Simulation summary

1. Ba3CaRu2O9 (barium calcium ruthenium oxide) [P-3m1], copper at the ruthenium position, 16.7% Cu doping: GGA-PBEsol (remark: doubtful: the cells may be in different spin or electronic states, so their differences needn't come from the stated change) DOS near E_F (about ±0.4 eV) 0.363 states/eV per atom
2. ZrS (zirconium sulfide) [P4/nmm], bismuth at the zirconium position, 1 of 16 replaced: optB86b-vdW DOS near E_F (about ±0.4 eV) 0.590 states/eV per atom
3. cubic TiC, chlorine at the carbon position, 1 of 27 replaced: GGA-PBEsol DOS near E_F (about ±0.4 eV) 0.201 states/eV per atom
4. pyrite-type PdS2 [Pa-3]: WC DOS near E_F (about ±0.4 eV) 0.590 states/eV per atom
5. Ca3YNi8 [Cm]: DFT-LDA DOS near E_F (about ±0.4 eV) 0.836 states/eV per atom
6. intermetallic Ca2Nb4IrPt3 [Amm2]: HSE (remark: doubtful: it relaxed to a cell whose proportions differ from the given one's by over 8%) DOS near E_F (about ±0.4 eV) 0.514 states/eV per atom, ΔE_mix vs. I4/mmm CaNb2Ir2 and I4/mmm CaNb2Pt2 0.033 meV atom⁻¹
7. intermetallic Ti9InAl2 [P4/mmm], neutral vacancy on the aluminum sublattice, 24-atom supercell: r²SCAN DOS near E_F (about ±0.4 eV) 1.259 states/eV per atom
8. La2ZnGe (lanthanum zinc germanide) [Fm-3m], neutral hydrogen interstitial, 32-atom supercell: vdW-DF2 DOS near E_F (about ±0.4 eV) 0.785 states/eV per atom
9. intermetallic ScZr2Rh4Zn [R-3m], lithium at the zinc position, 1 of 4 replaced: r²SCAN DOS near E_F (about ±0.4 eV) 0.510 states/eV per atom
10. intermetallic Sr2Cu4Ga3Sn [P-4m2]: GGA-PBEsol DOS near E_F (about ±0.4 eV) 0.448 states/eV per atom
11. intermetallic W2Mo [Cmmm], neutral vacancy on the tungsten sublattice (next to 4 Mo and 4 W), 24-atom supercell: GGA-PBEsol DOS near E_F (about ±0.4 eV) 0.602 states/eV per atom
12. Ta4NbMo3 [Pmmm], neutral He interstitial, 32-atom cell: HSE DOS near E_F (about ±0.4 eV) 0.722 states/eV per atom
13. intermetallic SrAuZn11 [P-1], neutral vacancy on the zinc sublattice (next to 1 Au, 1 Sr and 12 Zn), 26-atom supercell: SG4 DOS near E_F (about ±0.4 eV) 0.339 states/eV per atom
14. SnGe13 (tin germanide) [P1], neutral tin interstitial, 28-atom supercell: GFN1-xTB (tight binding) (remark: doubtful: a label or description may not fit the structure that was computed) DOS near E_F (about ±0.4 eV) 0.162 states/eV per atom
15. intermetallic Ta2Mo13 [P-1]: GGA-PBEsol DOS near E_F (about ±0.4 eV) 0.565 states/eV per atom
16. HfTiV2O8 (hafnium titanium vanadium oxide) [Cmmm]: GGA-PBEsol DOS near E_F (about ±0.4 eV) 0.386 states/eV per atom, spin polarization near E_F 90.55 %, Voigt–Reuss–Hill shear modulus 105.4 GPa, VRH-averaged elastic modulus E 274.7 GPa, maximum site-projected spin moment 0.826 Bohr magnetons, Poisson's ratio ν_H in the Hill approximation 0.303